Calculated properties

Task: estimate the DFT-r2SCAN result for a Ga atom (bonded to 5 O; 3.35 Å from the defect) at an O vacancy holding one H (charge +1; as H on metal; the missing O was bonded to 1 In, 1 Ga and 2 Zn; nearest metals Zn at 1.7 Å, Zn at 1.9 Å, Ga at 2.2 Å, In at 2.5 Å and Zn at 3.1 Å) in low-density a-InGaZnO4 model with ρ = 4.75 g·cm⁻³ (remark: not checked against measurements; a learned potential made the glass; without the cell's charged background, about 0.2 eV higher per unit of positive charge; with the core hole its sign may differ).
Answer: initial-state Ga 1s binding energy relative to the average for gallium in the defect-free film -0.06 eV and initial-state Ga 1s core-level shift (CLS) from the same atom's binding energy in the pristine structure 0.05 eV